Compound & Symmetry & Method & Calculated G0W0+SOC direct band gap [eV] & Calculated difference between the direct and fundamental band gaps (G0W0+SOC) [eV] \\
\hline
MgGa2SnN4 & I-42m & G0W0 from r2SCAN (with r2SCAN's spin-orbit coupling added) & 2.61 & 0.00 \\
Zn$_{2}$HgTe$_{3}$ & Cc & G0W0 from r2SCAN (with r2SCAN's spin-orbit coupling added) & 1.28 & 0.00 \\
SbPO4 & P21/m & G0W0 from r2SCAN (with r2SCAN's spin-orbit coupling added) & 7.00 & 0.38 \\
C$_{6}$H$_{4}$P$_{4}$N$_{2}$F$_{8}$ & P$\bar{1}$ & G0W0 from r2SCAN & 7.05 & 0.06 \\
Ga$_{2}$GeTe & I$\bar{4}$2d & G0W0 from r2SCAN (with r2SCAN's spin-orbit coupling added) & 0.90 & 0.00 \\
ZrCa$_{6}$Se$_{8}$ & Fm$\bar{3}$m & G0W0 from r2SCAN (with r2SCAN's spin-orbit coupling added) & 3.10 & 0.00 \\
C$_{2}$H$_{4}$O$_{2}$SeS & Pc & G0W0 from r2SCAN (with r2SCAN's spin-orbit coupling added) & 6.19 & 0.25 \\
C6O3N6 & P63/m & G0W0 from r2SCAN & 7.08 & 0.03 \\
ScInB$_{2}$O$_{6}$ & R$\bar{3}$ & G0W0 from r2SCAN (with r2SCAN's spin-orbit coupling added) & 7.11 & 0.31 \\
hexagonal antiperovskite Ba$_{3}$SbN & P6$_{3}$/mmc & G0W0 from r2SCAN (with r2SCAN's spin-orbit coupling added) & 1.41 & 0.00 \\
ordered Ge$_{0.125}$Si$_{0.875}$ & P$\bar{4}$3m & G0W0 from r2SCAN (with r2SCAN's spin-orbit coupling added) & 1.08 & 0.00 \\
ordered SnSe$_{0.5}$S$_{0.5}$ & P2$_{1}$/m & G0W0 from r2SCAN (with r2SCAN's spin-orbit coupling added) & 1.63 & 0.45 \\
CsO8P2Ta & P-3m1 & G0W0 from r2SCAN (with r2SCAN's spin-orbit coupling added) & 6.27 & 0.04 \\
LaSb$_{5}$O$_{9}$ & Cm & G0W0 from r2SCAN (with r2SCAN's spin-orbit coupling added) & 3.98 & 0.41 \\
TiPb$_{3}$O$_{6}$ & Cmc2$_{1}$ & G0W0 from r2SCAN (with r2SCAN's spin-orbit coupling added) & 2.38 & 0.18 \\
ScSbTe$_{3}$ & R3m & G0W0 from r2SCAN (with r2SCAN's spin-orbit coupling added) & 0.59 & 0.00 \\
InAsS$_{3}$ & Cmc2$_{1}$ & G0W0 from r2SCAN (with r2SCAN's spin-orbit coupling added) & 2.07 & 0.55 \\
WSr$_{2}$O$_{5}$ & P1 & G0W0 from r2SCAN (with r2SCAN's spin-orbit coupling added) & 5.01 & 0.11 \\
HgGeS & P2$_{1}$/m & G0W0 from r2SCAN (with r2SCAN's spin-orbit coupling added) & 1.69 & 0.93 \\
Ga$_{4}$Y$_{2}$Sr$_{6}$O$_{15}$ & P2/c & G0W0 from r2SCAN (with r2SCAN's spin-orbit coupling added) & 6.07 & 0.00 \\
TlNa$_{3}$F$_{6}$ & P2$_{1}$/c & G0W0 from r2SCAN (with r2SCAN's spin-orbit coupling added) & 7.59 & 0.00 \\
ThTe$_{2}$Br$_{2}$ & C2/m & G0W0 from r2SCAN (with r2SCAN's spin-orbit coupling added) & 1.26 & 0.24 \\
Zn$_{2}$HgTe$_{2}$Se & Cmc2$_{1}$ & G0W0 from r2SCAN (with r2SCAN's spin-orbit coupling added) & 1.37 & 0.00 \\
Ga$_{2}$ZnS$_{4}$ & P$\bar{4}$2m & G0W0 from r2SCAN (with r2SCAN's spin-orbit coupling added) & 3.63 & 0.00 \\
TiBi$_{2}$O$_{5}$ & Cmc2$_{1}$ & G0W0 from r2SCAN (with r2SCAN's spin-orbit coupling added) & 4.07 & 0.21 \\
AsSeS & C2/m & G0W0 from r2SCAN (with r2SCAN's spin-orbit coupling added) & 0.99 & 0.30 \\
SbAsSe3 & Pnma & G0W0 from r2SCAN (with r2SCAN's spin-orbit coupling added) & 0.98 & 0.05 \\
Nb$_{4}$HfBa$_{3}$O$_{15}$ & P4bm & G0W0 from r2SCAN (with r2SCAN's spin-orbit coupling added) & 4.08 & 0.07 \\
Bi6WO12 & R-3 & G0W0 from r2SCAN (with r2SCAN's spin-orbit coupling added) & 3.38 & 0.39 \\
BaF5In & C2/c & G0W0 from r2SCAN (with r2SCAN's spin-orbit coupling added) & 8.55 & 0.12 \\
cubic antiperovskite Ca$_{3}$AsN & - & G0W0 from r2SCAN (with r2SCAN's spin-orbit coupling added) & 1.91 & 0.00 \\
defect chalcopyrite Ga$_{2}$ZnSe$_{4}$ & - & G0W0 from r2SCAN (with r2SCAN's spin-orbit coupling added) & 2.77 & 0.00 \\